Q: What does RPBE give for Nb on Co's site at the prismatic ⟨a⟩ edge dislocation in Co (P63/mmc) (Burgers vector 1/3⟨11-20⟩, line along [0001], glide plane (1-100), one defect per 8.2 Å of line)?
A: The nearest-neighbor distance of Nb at the dislocation core is 2.52 Å, the Löwdin charge on Nb at the dislocation core is -0.08 e, the Hirshfeld magnetic moment of Nb at the dislocation core is 0.66 μB, the distance of the lowest-energy site from the dislocation core centre is 1.4 Å and the excess Voronoi volume of its most stable site in the clean dislocation core is 18.3 %.